First-principles data

We ran r2SCAN+rVV10 on the (20-21) surface of MoTc in P-3m1 and found that its work function Φ is 4.24 eV.
When Cs2HgSbCl6 in Fm-3m is calculated with r2SCAN+rVV10, from the Fermi surface, the ⟨ω_p⟩ is 2.54 eV.
When TiGe7O16 in Cmmm (temperature: 300) is calculated with Boltzmann equation in PET-MAD, on a structure that the potential relaxed and DFT didn't, the proportion of heat-carrying phonon scattering due to 4-phonon interactions at room temperature (Peierls-Boltzmann equation, machine-learning force field) is 3.0 %, the cutoff MFP giving half of the total lattice thermal conductivity at room temperature by the BTE with a machine-learned force field is 58.0 nm, the κ_lat (a axis, 300 K, MLIP-BTE) is 24.56 W m-1 K-1, the κ_ph,b (300 K, MLIP + BTE) is 25.41 W m-1 K-1 and the lattice thermal conductivity along the c axis at room temperature (BTE, MLIP) is 31.88 W m-1 K-1.
We ran r²SCAN on Mo1 N6 Nb2 Zr2 in #63 and found that its volume is 11.5 Å³ per atom.
We ran TASK on Sb3 Se6 Y1 in #14 and found that its calculated E_g^dir − E_g (TASK) is 0.06 eV.
When Ge1 Sr1 Zn4 in #187 is calculated with r²SCAN, the volume is 19.0 Å³ per atom.
When Cr1 F3 O3 Rb1 V1 in #143 is calculated with r2SCAN+U, the density is 3.49 g/cc and the energy relative to competing phases is 44 meV/atom.
When CoAl6Si2 in P-62m is calculated with r²SCAN, the elastic shear modulus is 69 GPa and the modulus of elasticity in tension is 169 GPa.
When In1 Ru2 Ta1 in #225 is calculated with r2SCAN+rVV10, the elastic shear modulus is 128 GPa and the modulus of elasticity in tension is 327 GPa.
When the (10-10) surface of ScInGa2S6 in P31 is calculated with r²SCAN, the E_surf is 0.50 J m-2.
We ran r2SCAN, harmonic on Pr2MgNiO6 in P21/m and found that its single-axis r.m.s. atomic displacement √⟨u²⟩ of Ni at T = 298 K (r2SCAN meta-GGA) is 0.054 Å.
When As1 B4 P3 in #121 is calculated with r²SCAN, the volume is 12.1 Å³ per atom.
When a (110) slab of Ir1 O4 Ta1 in #113 is calculated with r²SCAN, the E_surf is 1.37 J m-2.
When Au4 Cu1 Sn1 in #146 is calculated with r²SCAN, the ΔE_f is 0.01 eV/atom.
We ran r²SCAN on Nb2SiS in P-6m2 (spin-orbit: if heavy) and found that its r2SCAN electron-phonon resistivity at room temperature in the lowest-resistivity direction, including any SOC correction is 18.99 uOhm cm, its resistivity along the most resistive direction divided by that along the least resistive (r²SCAN, any spin-orbit correction included) is 3.78, its phonon-limited resistivity at 77 K from the Ziman formula (r2SCAN, including any spin-orbit correction) is 4.20 uOhm cm, its relative increase in electron-phonon resistivity with temperature at room temperature in r²SCAN (spin-orbit correction included, if any) is 0.398 % per K, its Drude relaxation time at room temperature (r2SCAN, with any spin-orbit correction) is 23.6 fs and its plasma frequency (r2SCAN, with any SOC correction) is 2.36 eV.
We ran r²SCAN on A15 Mo₃Pt and found that its density is 12.95 g/cc, its energy relative to competing phases is 70 meV/atom, its crystal binding energy relative to isolated atoms is 5.75 eV/atom and its electronic density of states at the Fermi level N(E_F) is 0.94 per eV per atom.
We ran r²SCAN on a (331) slab of Rh2 Si1 in #225 and found that its work function Φ is 4.85 eV.
We ran r²SCAN on B10 Ni1 Y2 in #55 and found that its ΔE_f is -0.57 eV/atom.
When a (100) slab of chalcopyrite MgSnP₂ is calculated with r2SCAN+rVV10, the E_surf is 0.97 J m-2.
We ran evGW0 on ordered BeGe₀.₅Si₀.₅P₂ in #82 and found that its calculated band gap is 1.89 eV.
When chalcopyrite AgInS2 in I-42d is calculated with HSE, the calculated E_g^dir is 1.48 eV. Experimentally, it has a band gap of 1.9 eV (chalcopyrite, direct, at unspecified low temperature, electroreflectance).
We ran anisotropic Eliashberg theory in r2SCAN on Mo4Zn5Ga5 in Cmmm (spin-orbit: if heavy) and found that its T_c (anisotropic Eliashberg, r2SCAN, any SOC correction included) is 2.7 K.
We ran HSE on dysprosium oxysulfide (Dy₂O₂S) in #164 (temperature: 300) and found that its BTE-calculated κ_latt in the direction of easiest heat flow at room temperature (DFT-HSE06) is 16.32 W m-1 K-1, its average isotopically pure lattice thermal conductivity at room temperature (BTE, HSE06) is 14.61 W m-1 K-1, its four-phonon scattering fraction for heat-carrying phonons at room temperature (BTE, HSE06) is 4.0 %, its phonon mean free path at 50% cumulative lattice thermal conductivity at room temperature (BTE, HSE06) is 55.7 nm, its phonon thermal conductivity along a at room temperature from the BTE with HSE06 force constants is 16.32 W m-1 K-1 and its BTE-calculated LTC along the b axis at room temperature using HSE06 is 16.32 W m-1 K-1.
When NbRhGe in P-62m is calculated with r2SCAN+rVV10, the phonon mean-free-path at a normalised accumulated thermal conductivity of 0.5 at room temperature (Peierls–Boltzmann equation, r²SCAN) is 29.8 nm and the four-phonon contribution to the total scattering rate of heat-carrying phonons at room temperature (BTE, r2SCAN) is 4.3 %.
When MnInAsO6 in P312 (temperature: 300) is calculated with Boltzmann equation in r2SCAN+U (remark: without scattering by spins), the mean phonon thermal conductivity κ_ph at room temperature calculated using r2SCAN with a Hubbard U correction is 20.4 W m-1 K-1, the κ_lat along the lowest-conductivity axis (T = 300 K, BTE, r²SCAN+U) is 17.47 W m-1 K-1 and the r2SCAN+U Boltzmann-transport phonon thermal conductivity anisotropy factor (highest/lowest direction) at room temperature is 1.25.
We ran HSE on ordered GeSiI₀.₅Br₀.₅ in #156 and found that its calculated E_g^dir is 1.26 eV.
We ran r²SCAN on a (120) slab of braggite (PdPt₃S₄) and found that its E_surf is 1.00 J m-2.
We ran r2SCAN+rVV10 on Al1 O6 Sr2 V1 in #225 and found that its volume is 10.8 Å³ per atom.
We ran r2SCAN+rVV10 on Ba₂RuC₁₈H₁₈Cl₆ in #2 and found that its density is 2.72 g/cc, its energy relative to competing phases is 80 meV/atom and its crystal binding energy relative to isolated atoms is 4.94 eV/atom.
We ran anisotropic Eliashberg theory in r2SCAN on B1 N1 V3 in #62 and found that its T_c (anisotropic Eliashberg, r2SCAN, any SOC correction included) is 4.6 K.
We ran r2SCAN+U on vanadium monoxide (VO) in #63 and found that its energy by which FM order is favored over the best competing order is -423 meV per magnetic atom.
We ran r2SCAN, from the optical spectrum on Ca5 Rh1 Sm2 in #166 and found that its intraband plasma frequency is 2.98 eV.